Computed values

When Hf2MoAu (P4/mmm) is calculated with mBEEF, the formation energy is -0.46 eV per atom.
We ran MACE-MPA-0 (machine-learned potential) on ScHfC2 (P63/mmc) and found that its formation energy is -0.62 eV per atom.
We ran r2SCAN-L on SnPtS2Se2 (P3m1) (remark: doubtful: it includes the strain energy of another functional's geometry) and found that its formation energy is -0.41 eV per atom.
We ran DFT-LDA on CuPSe (Pnma) and found that its formation energy is -0.14 eV per atom.
We ran WC on InGa2BSb4 (Pm) (remark: doubtful: it includes the strain energy of another functional's geometry) and found that its formation energy is 0.14 eV per atom.
When ordered W0.5Mo0.5Si (P-6m2) is calculated with BEEF-vdW, the formation energy is -0.16 eV per atom.
When ordered In0.2Ga0.2Al0.6N (R3m) is calculated with r2SCAN meta-GGA, the formation energy is -1.03 eV per atom.
We ran HSE06 hybrid DFT on ordered In0.4Ga0.2Al0.4P0.6Sb0.4 (Cm) and found that its formation energy is -0.38 eV per atom.
We ran r2SCAN+D3(BJ) on Ge3SeS5 (R3) and found that its formation energy is -0.33 eV per atom.
We ran MACE-MPA-0 (machine-learned potential) on K2GaScO4 (P2/m) and found that its formation energy is -2.32 eV per atom.
We ran WC on RbSnInBr4Cl2 (C2) and found that its formation energy is -1.21 eV per atom.
When Ba2AlTe4 (P21/m) is calculated with PET-OMat-S (machine-learned potential), the formation energy is -1.21 eV per atom.
We ran optB86b-vdW on In2Ga5N4As3 (Cm) (remark: doubtful: it includes the strain energy of another functional's geometry) and found that its formation energy is -0.15 eV per atom.
When ZrSiC2 (P3m1) is calculated with RPA@r2SCAN, the formation energy is -0.05 eV per atom.
We ran MACE-MPA-0 (machine-learned potential) on TiNb3 (Fm-3m) and found that its formation energy is 0.02 eV per atom.
When LiIn3As2Te2 (P-4m2) is calculated with PET-OMat-S (machine-learned potential), the formation energy is -0.43 eV per atom.
We ran DFT (PBEsol) on LiYPdSi (F-43m) and found that its formation energy is -0.74 eV per atom.
When Ti2B (R3m) is calculated with MACE-MPA-0 (machine-learned potential), the formation energy is -0.44 eV per atom.
When BaZnBiBr (R-3m) is calculated with r2SCAN+SOC, the formation energy is -1.22 eV per atom.
When CuGeAsS (R3m) is calculated with PET-MAD-S 1.6 (machine-learned potential), the formation energy is -0.27 eV per atom.
When ordered MgAu2Se1.5S2.5 (P1) is calculated with r2SCAN meta-GGA, the formation energy is -0.49 eV per atom.
When Co2RhAl3 (P4/mmm) is calculated with DFT (PBEsol), the formation energy is -0.76 eV per atom.
When SrTi2N3 (Immm) is calculated with TM, the formation energy is -1.53 eV per atom.
When CrGa4 (Im-3m) is calculated with SCAN, the formation energy is -0.12 eV per atom.